[r2SCAN] Ag2Co3 (space group R-3m), in the Ag2Cu3 lattice: magnetization M = 1.11 μB per atom
[HSE06@PBE] Sr2BiNbO6 (space group I4/m): calculated Eg (direct) = 3.452 eV
[LDA] ZnIn2Se4 (space group I-4) (remark: doubtful: it includes the strain energy of another functional's geometry): formation energy from the elements = -0.54 eV atom⁻¹
[LDA] 24R-SiC (space group R3m), +1.2% shear strain between [0001] and [1-100]: harmonic mean of the directional hole effective masses = 0.710 m_0, strain energy = 0.756 meV per atom, shearing stress (τ) = 1.975 GPa [measured: unstrained SiC (4H, P63mc): hole mass 1 m_e (300 K)]